Computed values

compound	symmetry	system	functional	remark	result
CaSnF6	P312	-	DFT (PBEsol)	-	lowest zone-centre optic mode frequency (negative when imaginary) 78.18 cm^-1; ⟨ε∞⟩ 2.124; long-wavelength index of refraction (isotropic average) 1.457; double refraction (ne − no) 0.022
ScCoRhSi2	I-4m2	-	AM05	-	computed E_gap 0.00 eV
SbScF6	R-3	-	WC	-	V/N 15.6 Å^3/atom
MgAs2O6	P-31m	-	DFT (PBEsol)	-	V/N 10.1 Å^3/atom
Al3P2As	Imm2	+1.6% biaxial strain in the (001) plane	HSE06 hybrid DFT	-	computed E_gap 2.05 eV
Ag2HgSnS3Se	Cm	-	DFT-LDA	-	V/N 24.0 Å^3/atom
MgSnSbBi	R3m	-	r2SCAN meta-GGA	-	DOS near EF (about ±0.2 eV) 0.199 states/eV per atom; Fermi velocity averaged over the Fermi surface 3.667 10⁵ m/s
Hg3SnSeTe3	P4/mmm	-	DFT (PBEsol)	-	V/N 27.0 Å^3/atom
LuNbO4	P4/nbm	-	DFT (PBEsol)	doubtful	electron effective mass 2.98 m₀
Ag3As	Pm-3m	-	AFQMC	-	E_coh 2.480 eV per atom
HfO	P-62m	-	MACE-MPA-0 (machine-learned potential)	-	maximum phonon frequency at Γ (simulation cell) 469.7 cm^-1
BaPtSnSi2	I4mm	-	DFT (PBEsol)	-	vt (polycrystal) 2.429 km s⁻¹; Debye temperature from elastic constants 289.2 K